Compound, Symmetry, Case, Functional, Result
BaAu2Zn3, #12, N at an interstitial site (N(i)), r²SCAN, binding energy of an extra nitrogen atom to the host lattice -0.86 eV; volume occupied by a single inserted N atom 5.5 Å3; change in total cell magnetisation on addition of one nitrogen atom 0.00 μ_B
NiAsSe3, #12, -, r²SCAN+rVV10, ΔEf -0.17 eV/atom
LaHg3, P63/mmc, -, r²SCAN, ΔEf -0.51 eV/atom
ZrNbTe4, #12, -, r²SCAN+D4, density 6.58 g/cm^3; ΔE vs. competing phases 47 meV atom⁻¹; electronic density of states at the Fermi level N(EF) 0.54 per eV per atom